Computed values

* hexagonal AgS8Ta4 (P6_3/mmc): DFT (r2SCAN) mean linear thermal expansion coefficient at 300 K within the full quasi-harmonic approximation (r2SCAN) 19.4 10⁻⁶/K, percentage of the positive CTE contribution offset by negative-Grüneisen modes at 300 K (r2SCAN) 0.00 %, min. directional CLTE (r2SCAN, 300 K) 5.9 10⁻⁶/K, maximum coefficient of linear thermal expansion in any direction at 300 K (r2SCAN) 36.5 10⁻⁶/K
* tetragonal Ba4Cu5Nd2O14Ta (P4/mbm): DFT (r2SCAN) mean linear thermal expansion coefficient at 300 K within the full quasi-harmonic approximation (r2SCAN) 13.7 10⁻⁶/K, percentage of the positive CTE contribution offset by negative-Grüneisen modes at 300 K (r2SCAN) 0.00 %